First-principles data

R$\bar{3}$c InF$_{3}$(10$\bar{1}$4)/Pa$\bar{3}$ MgSe$_{2}$(110) | r²SCAN+rVV10 | work of separation: 1.45 J/m² | shortest distance across: 1.90 Å | interface dipole: 1.01 eV
I4/mmm La2BiO2(101) on P63mc CdS(0001)A | r²SCAN+rVV10 (remark: this method failed a lab check: work of separation) | work of separation: 1.20 J/m²
Fm-3m Pd(100) on Cmcm ZrSi2(010), fit 3 | r²SCAN+rVV10 | work of separation: 5.07 J/m² | shortest distance across: 2.32 Å | contact potential: -0.248 eV
Fm-3m LiCl(100) on P42/mbc PdSe(001) | r²SCAN+rVV10 | work of separation: 0.431 J/m² | shortest distance across: 2.47 Å | interface dipole: -0.934 eV
Fm$\bar{3}$m HfN(100)/Fm$\bar{3}$m MgO(100) | r²SCAN+rVV10 (remark: this method failed a lab check: work of separation) | work of separation: 0.728 J/m²
P6$_{3}$/mmc TaS$_{2}$(0001)/C2/m Nb$_{2}$Se(001) | r²SCAN+rVV10 | work of separation: 1.03 J/m² | shortest distance across: 2.67 Å | contact potential: 2.55 eV
RbLaS2(10-14)/Zn2SnO4(100) [spinel (110)] interface | r²SCAN+rVV10 | work of separation: 1.37 J/m² | shortest distance across: 2.18 Å | interface dipole: -0.183 eV
Fm-3m Cu(110) on R-3c Al2O3(01-12) | r²SCAN+rVV10 (remark: this method failed a lab check: work of separation) | work of separation: 1.28 J/m²
I4$_{1}$/amd Mo$_{2}$N(001)/P4$_{2}$/mnm GeO$_{2}$(100) | r²SCAN+rVV10 (remark: this method failed a lab check: work of separation) | work of separation: 2.24 J/m²
Fm$\bar{3}$m MgO(100)/I$\bar{4}$2d MgGeP$_{2}$(001), lattice match 2 | r²SCAN+rVV10 | work of separation: 0.380 J/m² | shortest distance across: 2.78 Å | interface dipole: -0.460 eV
Fm$\bar{3}$m BaSe(100)/P$\bar{3}$m1 Ho$_{2}$O$_{2}$Se(0001) | r²SCAN+rVV10 | work of separation: 0.561 J/m² | shortest distance across: 2.77 Å | interface dipole: -0.302 eV
P4/mmm Ba$_{2}$Nb$_{5}$O$_{9}$(001)/Pm$\bar{3}$m BaSnO$_{3}$(100), lattice match 2 | r²SCAN+rVV10 (remark: this method failed a lab check: work of separation) | work of separation: 1.49 J/m²
Fm$\bar{3}$m Au(111)/P$\bar{3}$m1 BaMg$_{2}$Sb$_{2}$(0001) | r²SCAN+rVV10 (remark: this method failed a lab check: work of separation) | work of separation: 1.40 J/m²
P63mc ZnO(11-20) on I-42m Ag2ZnSnS4(001) | r²SCAN+rVV10 | work of separation: 0.990 J/m² | shortest distance across: 2.21 Å | interface dipole: 0.731 eV
P6$_{3}$/mmc WSe$_{2}$(0001)/Fm$\bar{3}$m RbI(100) | r²SCAN+rVV10 | work of separation: 0.226 J/m² | shortest distance across: 3.68 Å | interface dipole: 0.115 eV
R$\bar{3}$m CdCl$_{2}$(0001)/Pc Ag$_{2}$ZnSiS$_{4}$(010) | r²SCAN+rVV10 | work of separation: 0.227 J/m² | shortest distance across: 3.35 Å | interface dipole: -0.167 eV